| Compound | Symmetry | System | Theory | Surface energy σ [J/m2] |
|---|---|---|---|---|
| Al1 Co3 Fe2 | P-3m1 | (10-13) face | DFT (r2SCAN) | 2.8 |
| N4 Sc1 Ti3 | Cmmm | (201) face | DFT (r2SCAN) | 1.5 |
| Ge1 S2 Y3 | P-3m1 | (10-12) face | r²SCAN+rVV10 | 0.9 |
| Mn3Pd5Sn2 | R-3m | (10-17) surface | DFT (r2SCAN) | 1.2 |